According to DFT-PBE, the (010) surface of Pb6SeS5 (C2/m) (12.8 Å film) has an average nearest-neighbour interatomic distance of 2.788 Å, a film thickness t from the outermost nuclear positions of 10.87 Å and a separation of the closest pair of atoms of 2.752 Å.
At the DFT-PBEsol level, a GaInAsSb(11-20) slab (R3m, #160) (4.3 Å film) shows an average nearest-neighbour interatomic distance of 2.513 Å, a film thickness t from the outermost nuclear positions of 2.803 Å and a separation of the closest pair of atoms of 2.428 Å.
According to DFT-PBEsol, a MgGeO3(100) slab (C2/m, #12) (6.2 Å film) has an average nearest-neighbour interatomic distance of 1.830 Å, a film thickness t from the outermost nuclear positions of 6.090 Å and a separation of the closest pair of atoms of 1.766 Å.
According to PBE+D3(BJ), a sheet of BiSb3Se3Te3 (Pm) (1 layer) has an average nearest-neighbour interatomic distance of 2.910 Å, a thickness excluding van der Waals radii of 7.193 Å, a unit-cell parameter a of 4.146 Å and a b of 7.183 Å.
At the PBE+D3(BJ) level, a sheet of MoSSe (P63mc) (2 layers) shows an average nearest-neighbour interatomic distance of 2.446 Å, a thickness excluding van der Waals radii of 9.466 Å and an average layer spacing d_avg of 6.221 Å.
According to DFT-PBE, an InGaO3(0001) slab (R-3, #148) (19.1 Å film) has an average nearest-neighbour interatomic distance of 2.009 Å, a film thickness t from the outermost nuclear positions of 16.98 Å and a separation of the closest pair of atoms of 1.940 Å.
According to DFT (r2SCAN), a PdIn2(010) slab (I4/mmm, #139) (7.3 Å film) has an average nearest-neighbour interatomic distance of 2.828 Å, a film thickness t from the outermost nuclear positions of 5.737 Å and a separation of the closest pair of atoms of 2.752 Å.
According to PBE+D3(BJ), a sheet of LuScO2Br2 (P4mm) (1 layer) has an average nearest-neighbour interatomic distance of 2.436 Å, a thickness excluding van der Waals radii of 5.491 Å and a unit-cell parameter a of 3.664 Å.
According to DFT (r2SCAN), a Ta(110) slab (Im-3m, #229) (9.3 Å film) has an average nearest-neighbour interatomic distance of 2.778 Å, a film thickness t from the outermost nuclear positions of 6.797 Å and a separation of the closest pair of atoms of 2.778 Å.
At the PBE+D3(BJ) level, an atomically thin sheet of ordered WS1.5Se0.5 (Cm, #8) (3 layers) shows an average nearest-neighbour interatomic distance of 2.427 Å, a thickness excluding van der Waals radii of 15.61 Å and an average layer spacing d_avg of 6.151 Å.
According to DFT-PBEsol, a Cu2GaAlO4(11-20) slab (P-3m1, #164) (7.3 Å film) has an average nearest-neighbour interatomic distance of 1.842 Å, a film thickness t from the outermost nuclear positions of 6.067 Å and a separation of the closest pair of atoms of 1.772 Å.
According to PBE+D3(BJ), an atomically thin sheet of ordered GaTe0.5Se0.5 (Cm, #8) (2 layers) has an average nearest-neighbour interatomic distance of 2.523 Å, a thickness excluding van der Waals radii of 9.047 Å and an average layer spacing d_avg of 5.659 Å.
At the DFT-PBEsol level, the (11-20) surface of Al2AsBi (R3m) (8.5 Å film) shows an average nearest-neighbour interatomic distance of 2.528 Å, a film thickness t from the outermost nuclear positions of 7.556 Å and a separation of the closest pair of atoms of 2.451 Å.
According to DFT (LDA), a Ta2Si(101) slab (I4/mcm, #140) (5.8 Å film) has an average nearest-neighbour interatomic distance of 2.538 Å, a film thickness t from the outermost nuclear positions of 4.162 Å and a separation of the closest pair of atoms of 2.480 Å.
At the DFT-PBEsol level, an antifluorite Rb2Se(111) slab (18.4 Å film) shows an average nearest-neighbour interatomic distance of 3.437 Å, a film thickness t from the outermost nuclear positions of 16.05 Å and a separation of the closest pair of atoms of 3.433 Å.
At the DFT-PBEsol level, a BaCu2As2(101) slab (I4/mmm, #139) (3.9 Å film) shows an average nearest-neighbour interatomic distance of 2.514 Å, a film thickness t from the outermost nuclear positions of 2.893 Å and a separation of the closest pair of atoms of 2.338 Å.
According to DFT-PBE, an ordered Sc0.75In0.25N(110) slab (P4/mmm, #123) (9.1 Å film) has an average nearest-neighbour interatomic distance of 2.207 Å, a film thickness t from the outermost nuclear positions of 7.013 Å and a separation of the closest pair of atoms of 2.165 Å.
According to DFT-PBE, the (010) surface of SnGe2SeTe2 (Cm) (4.2 Å film) has an average nearest-neighbour interatomic distance of 2.738 Å, a film thickness t from the outermost nuclear positions of 2.207 Å and a separation of the closest pair of atoms of 2.619 Å.
According to DFT-PBEsol, a NiIn2(100) slab (I4/mcm, #140) (9.5 Å film) has an average nearest-neighbour interatomic distance of 2.605 Å, a film thickness t from the outermost nuclear positions of 8.496 Å and a separation of the closest pair of atoms of 2.601 Å.
According to DFT-PBE, a 2H delafossite CuGaO2(11-20) slab (4.5 Å film) has an average nearest-neighbour interatomic distance of 1.853 Å, a film thickness t from the outermost nuclear positions of 3.107 Å and a separation of the closest pair of atoms of 1.834 Å.
According to DFT (r2SCAN), a PdNiGe2(100) slab (Pmn21, #31) (5.3 Å film) has an average nearest-neighbour interatomic distance of 2.358 Å, a film thickness t from the outermost nuclear positions of 3.535 Å and a separation of the closest pair of atoms of 2.301 Å.
At the DFT (r2SCAN) level, a SnGe2N4(010) slab (P21/m, #11) (6.4 Å film) shows an average nearest-neighbour interatomic distance of 1.820 Å, a film thickness t from the outermost nuclear positions of 5.393 Å and a separation of the closest pair of atoms of 1.728 Å.
At the DFT-PBEsol level, a sheet of Nb2W2Te3Se5 shows an average nearest-neighbour interatomic distance of 2.583 Å, a thickness excluding van der Waals radii of 3.964 Å, a unit-cell parameter a of 6.741 Å, a b of 6.790 Å, a Se–neighbour distance averaged over the 3 closest atoms of 2.559 Å and a Te–neighbour distance averaged over the 3 closest atoms of 2.759 Å.
According to DFT-PBE, the (010) surface of modderite (CoAs) (3.5 Å film) has an average nearest-neighbour interatomic distance of 2.326 Å, a film thickness t from the outermost nuclear positions of 2.476 Å and a separation of the closest pair of atoms of 2.326 Å.